Within r²SCAN+D3(BJ), the (11-20) surface plane of rhombohedral KMg2Cd2As3 [R-3m] (11.0 Å thick) (remark: doubtful: it includes the strain energy of another functional's geometry) is found to have a surface energy of 0.7 J/m2. Within rVV10, the (1 0 0) surface plane of orthorhombic CaHOF [Pmn21] (10.6 Å thick) (remark: doubtful: it includes the strain energy of another functional's geometry) is found to have a surface energy of 0.9 J/m2. Within HSE06 hybrid DFT, the (1 1 0) surface plane of cubic IrIn2 [Fm-3m] (8.9 Å thick) (remark: doubtful: it includes the strain energy of another functional's geometry) is found to have a surface energy of 1.1 J/m2. Within HSE06 hybrid DFT, the (0 1 0) surface plane of orthorhombic V5Ru6Zn [Cmmm] (12.6 Å thick) (remark: doubtful: it includes the strain energy of another functional's geometry) is found to have a surface energy of 2.9 J/m2. Within PET-OMAD-S (machine-learned potential), the (1 0 0) surface plane of tetragonal LaAu2ZnAl [I-4m2] (4.2 Å thick) is found to have a surface energy of 1.1 J/m2. The (11-20) surface plane of trigonal CoPd4Ni3 [P3m1] (5.3 Å thick) was studied in HSE06 hybrid DFT (remark: doubtful: it includes the strain energy of another functional's geometry), where its surface energy equals 1.4 J/m2. The (10-11) surface plane of trigonal Mg2YAs2 [P-3m1] (13.1 Å thick) was studied in optB88-vdW (remark: doubtful: it includes the strain energy of another functional's geometry), where its surface energy equals 0.7 J/m2. The (11-20) surface plane of rhombohedral LaTlSSe [R3m] (8.6 Å thick) was studied in r²SCAN+SOC (remark: doubtful: it includes the strain energy of another functional's geometry), where its surface energy equals 0.6 J/m2. Within MACE-MPA-0 (machine-learned potential), the (11-20) surface plane of rhombohedral Y2ScAlO6 [R-3] (10.9 Å thick) is found to have a surface energy of 1.0 J/m2. The (10-10) surface plane of 2H-CuAlO2 (7.4 Å thick) was studied in BEEF-vdW (remark: doubtful: it includes the strain energy of another functional's geometry), where its surface energy equals 1.0 J/m2. The (1 1 0) surface plane of tetragonal Hf5Ru4Co [P4/mmm] (6.8 Å thick) was studied in GGA-PBEsol, where its surface energy equals 2.4 J/m2. Within r2SCAN meta-GGA, the (1 0 0) surface plane of monoclinic CdSbP [C2] (4.4 Å thick) is found to have a surface energy of 0.4 J/m2.